DFT results

With ωB97M-V/SMD//B3LYP-D4, we obtain for the aqueous cleavage of the Si-Si bond of SiF3-SiF3 (a cluster model of silicon) by water (3 further explicit waters, in pure water, associative path) (remark: this method missed its lab check) a gas-phase electronic part of the Gibbs energy barrier at 25 °C of 42.5 kJ/mol, a continuum solvation part of the Gibbs energy barrier at 25 °C of 14.5 kJ/mol, a zero-point part of the Gibbs energy barrier at 25 °C of -5.4 kJ/mol, a thermal enthalpy part of the Gibbs energy barrier at 25 °C of -0.5 kJ/mol and an entropic (-TΔS) part of the Gibbs energy barrier at 25 °C of -1.5 kJ/mol.
Calculations on a single Zn adatom on α-cristobalite SiO2(101) with 2.4 OSiMe3 and 2.4 OH per nm² (no reaction with the surface) with rev-vdW-DF2 (remark: the same calculation in r2SCAN+rVV10 missed its lab check; an atom lies within the surface) yield a binding energy against the free atom (positive if bound) of 0.17 eV.
With LAK on r2SCAN geometries, we obtain for an O atom (bonded to 2 Ga and 1 Zn; 3.43 Å from the defect) at an O vacancy (charge +2; the missing O was bonded to 1 Ga and 2 Zn; nearest metals Zn at 2.2 Å, Ga at 2.7 Å, Zn at 2.8 Å, Zn at 3.0 Å and Ga at 3.5 Å) in InGaZnO4 quenched into the amorphous state at 3 K ps⁻¹ (remark: such values missed their lab check; a learned potential made the glass; includes a lasting rearrangement of the glass) a quadrupole coupling C_Q of ¹⁷O of 5.29 MHz.
With r2SCAN meta-GGA, we obtain for a Ga atom (bonded to 5 O; 3.16 Å from the defect) at an O vacancy (charge 0; the missing O was bonded to 1 In, 1 Ga and 2 Zn; nearest metals Ga at 1.7 Å, Zn at 2.0 Å, In at 2.4 Å, Zn at 2.5 Å and Ga at 3.2 Å) in amorphous phase of In-Ga-Zn-O with 3:2:1 cation stoichiometry (remark: not checked against measurements; a learned potential made the glass; with the core hole its sign may differ) an initial-state Ga 1s binding-energy shift (relative to its element's mean in the defect-free film) of 0.03 eV and an initial-state Ga 1s binding-energy shift (relative to the same atom without the defect) of 0.14 eV.